Computed values

Crystal	Space group	Theory	ε″ (interband, 0.5 eV)	ε″ (interband, 0.75 eV)	ε″ (interband, 1 eV)	ε″ (interband, 1.25 eV)	ε″ (interband, 1.5 eV)	ε″ (interband, 2 eV)
CaMg9Pt2	I41/amd	r²SCAN	119	65	45	29	20	12